First-principles data

Q: What does DFT (r2SCAN) give for a Zn atom (bonded to 3 O; to 4 O without the defect; 1.68 Å from the defect) at an O vacancy (charge 0; the missing O was bonded to 4 Zn; nearest metals Zn at 1.6 Å, Zn at 1.7 Å, Zn at 1.7 Å, Zn at 2.0 Å and Zn at 3.1 Å) in gallium zinc oxide (amorphous, 1 Ga per 5 Zn) (remark: such values missed their lab check; a learned potential made the glass; the sign means little, as η is near 1)?
A: The quadrupole coupling C_Q of ⁶⁷Zn is -16.7 MHz and the field-gradient asymmetry η is 0.91.

Task: estimate the r2SCAN with semicore states result for a Zn atom (bonded to 4 O at 1.85 to 2.04 Å) in indium zinc oxide (amorphous, 1 In per 5 Zn) (non-defective cell, melt-quench realization 3) (remark: such values missed their lab check; a learned potential made the glass; the sign means little, as η is near 1).
Answer: quadrupole coupling C_Q of ⁶⁷Zn -22.2 MHz